Simulation summary

InSiTe3 (10-13) (P-31m) | r²SCAN+rVV10 | surface energy per unit area: 0.24 J/m²
Zn2TiON2 (11-20) (P63mc) | DFT-r2SCAN | surface energy per unit area: 1.54 J/m²
LuHgIn (10-12) (P63mc) | DFT-r2SCAN | surface energy per unit area: 1.03 J/m²
NbRhSi (Pnma), (210) surface | DFT-r2SCAN | surface energy per unit area: 2.42 J/m²
Sr2Nb2O7 (111) (C2/m) | DFT-r2SCAN | surface energy per unit area: 0.74 J/m²
AlI3Cl4 (011) (Pmn21) | r²SCAN+rVV10 | surface energy per unit area: 0.11 J/m²
CsH2PO3 (P21/c), (10-2) surface | DFT-r2SCAN | surface energy per unit area: 0.20 J/m²
RaCa2O3 (P-3m1), (10-12) surface | DFT-r2SCAN | surface energy per unit area: 0.40 J/m²